At the DFT-PBEsol level, a neutral Bi-on-Pd antisite (11-fold site) in Pd5BiAs (P4/mmm) (28-atom cell) shows a density of states within about 0.4 eV of the Fermi energy of 0.534 states/eV per atom.

According to DFT-HSE06, the (100) surface plane of calcium zinc germanide (CaZn3Ge2) (C2/m) (7.2 Å film) has a density of states within about 0.2 eV of the Fermi energy of 0.200 states/eV per atom.

At the MS1 level, ordered PbS0.25Te0.5Se0.25 (I4/mmm) (remark: doubtful: it includes the strain energy of another functional's geometry) shows a ΔE_f of -0.4 eV per atom.

At the rev-vdW-DF2 level, Ge4BiSb3S4Te6 (Cm) shows a crystal density of 5.823 g/cm^3, an average nearest-neighbor distance of 2.794 angstrom, an a-axis lattice constant of 34.58 angstrom, a b lattice parameter of 4.096 angstrom, a lattice constant c of 7.097 angstrom and an angle β between the conventional lattice vectors a and c of 93.86 degrees.

According to optB88-vdW, YLuCl2Br4 (C2) has a directional harmonic mean hole mass ⟨1/m_h*⟩⁻¹ of 1.211 m_e and an energy relative to the composition-weighted average of YClBr2 and LuClBr2 in their C2/m forms of -0.193 meV/atom.

According to PET-OMat-S (machine-learned potential), H_i^{0} in La4AsTe7 (P-4m2) (24-atom cell, from the pure elements) has an E_f of 1.2 eV.

According to DFT-HSE06, the (100) surface plane of strontium magnesium germanide (SrMgGe) (Pnma) (3.9 Å film) (remark: doubtful) has a work function of 3.2 eV.

According to HSE12s, the (11-20) surface plane of tantalum cobalt nickel silicide (TaCoNiSi3) (R3m) (5.8 Å film) (remark: doubtful: it includes the strain energy of another functional's geometry) has an E_surf of 2.2 J/m2.